Relaxed structures from a DFT study of the reaction Cu(P(CH3)3)(acac)* → Cu(CH3C(O)CHC(CH2)O)(P(CH3)3)* + H* on Al-terminated θ-CuAl2(001) precovered with 21.9 Cu per nm²

They can include metastable forms and reference structures, such as a clean host or a free molecule. Learned potentials proposed many of the starting structures, and made any amorphous part.

A slab (Al80Cu70), relaxed in rev-vdW-DF2 with the first 60 atoms held:
150
Lattice="13.5152 0 0 0 13.5152 0 0 0 27.5" pbc="T T F"
Al 2.275 0.068 6
Al 5.474 0.428 6
Al 13.447 2.275 6
Al 3.131 2.635 6
Al 7.681 2.771 6
Al 10.88 3.131 6
Al 5.338 4.978 6
Al 8.537 5.338 6
Al 13.087 5.474 6
Al 2.771 5.834 6
Al 10.744 7.681 6
Al 0.428 8.041 6
Al 4.978 8.177 6
Al 8.177 8.537 6
Al 2.635 10.384 6
Al 5.834 10.744 6
Al 10.384 10.88 6
Al 0.068 11.24 6
Al 8.041 13.087 6
Al 11.24 13.447 6
Cu 0 0 7.218
Cu 9.461 1.352 7.218
Cu 5.406 2.703 7.218
Cu 1.352 4.055 7.218
Cu 10.812 5.406 7.218
Cu 6.758 6.758 7.218
Cu 2.703 8.109 7.218
Cu 12.164 9.461 7.218
Cu 8.109 10.812 7.218
Cu 4.055 12.164 7.218
Al 3.987 0.924 8.435
Al 7.186 1.284 8.435
Al 11.736 1.419 8.435
Al 1.419 1.779 8.435
Al 9.393 3.627 8.435
Al 12.591 3.987 8.435
Al 3.627 4.122 8.435
Al 6.826 4.482 8.435
Al 1.284 6.33 8.435
Al 4.482 6.69 8.435
Al 9.033 6.826 8.435
Al 12.232 7.186 8.435
Al 6.69 9.033 8.435
Al 9.889 9.393 8.435
Al 0.924 9.529 8.435
Al 4.122 9.889 8.435
Al 12.096 11.736 8.435
Al 1.779 12.096 8.435
Al 6.33 12.232 8.435
Al 9.529 12.591 8.435
Cu 0 0 9.653
Cu 9.461 1.352 9.653
Cu 5.406 2.703 9.653
Cu 1.352 4.055 9.653
Cu 10.812 5.406 9.653
Cu 6.758 6.758 9.653
Cu 2.703 8.109 9.653
Cu 12.164 9.461 9.653
Cu 8.109 10.812 9.653
Cu 4.055 12.164 9.653
Al 7.681 2.765 10.669
Al 2.759 5.842 10.723
Al 0.439 8.106 10.724
Al 4.963 8.175 10.715
Al 5.855 10.805 10.688
Al 2.262 13.499 10.707
Al 11.233 0.009 10.772
Al 5.512 0.449 10.844
Al 3.238 2.74 10.843
Al 5.45 4.984 10.815
Al 13.082 5.352 10.779
Al 2.532 10.43 10.819
Al 10.323 10.782 10.794
Al 13.476 2.234 10.89
Al 10.89 3.153 10.933
Al 8.57 5.46 10.855
Al 8.229 8.54 10.907
Al 13.466 11.269 10.949
Al 8.039 13.094 10.857
Al 10.827 7.666 10.958
Cu 2.671 8.126 12.083
Cu 4.111 12.102 12.13
Cu 9.408 1.465 12.189
Cu 1.383 3.925 12.214
Cu 10.809 5.433 12.246
Cu 6.721 6.934 12.223
Cu 8.006 10.755 12.204
Cu 5.554 2.81 12.281
Cu 12.193 9.43 12.281
Cu 0.037 13.488 12.268
Cu 2.321 1.361 12.633
Cu 13.063 6.919 12.609
Cu 11.399 11.962 12.614
Cu 3.855 4.905 12.679
Cu 5.585 9.49 12.673
Cu 8.026 3.878 12.75
Al 4.633 0.69 13.436
Al 9.037 12.725 13.429
Al 1.833 6.136 13.503
Al 3.298 10.112 13.478
Al 11.452 0.808 13.558
Al 12.77 4.632 13.63
Al 8.756 6.201 13.611
Al 4.563 7.373 13.637
Al 0.775 8.851 13.629
Al 10.078 9.993 13.575
Al 7.43 1.554 13.718
Al 0.357 2.071 13.747
Al 6.21 11.76 13.687
Al 2.075 12.657 13.651
Al 10.211 3.389 13.835
Al 6.008 4.985 13.846
Al 7.513 8.778 13.882
Al 11.223 7.462 13.993
Al 13.182 11.324 14.033
Al 3.048 3.113 14.154
Cu 5.531 2.62 15.049
Cu 0.115 6.747 15.117
Cu 4.973 9.559 15.149
Cu 10.842 12.204 15.126
Cu 7.917 4.168 15.218
Cu 3.486 5.537 15.217
Cu 2.625 8.087 15.189
Cu 4.032 12.012 15.17
Cu 12.185 2.706 15.305
Cu 1.765 10.637 15.272
Cu 6.007 0.18 15.427
Cu 1.087 4.376 15.394
Cu 9.34 8.198 15.393
Cu 3.51 0.977 15.603
Cu 8.793 10.629 15.634
Cu 12.795 0.338 15.689
Cu 10.253 1.059 15.732
Cu 7.359 6.556 15.713
Cu 8.331 13.016 15.745
Cu 9.743 5.832 15.944
Cu 11.214 9.849 15.867
Cu 1.276 1.952 16.016
Cu 12.052 5.031 16.022
Cu 0.021 9.047 16.005
Cu 7.891 1.908 16.115
Cu 5.042 7.277 16.067
Cu 6.438 11.341 16.088
Cu 1.579 12.982 16.058
Cu 10.001 3.429 16.303
Cu 5.619 4.795 16.263
Cu 7.041 8.924 16.296
Cu 3.458 3.378 16.448
Cu 11.611 7.46 16.393
Cu 13.043 11.489 16.397
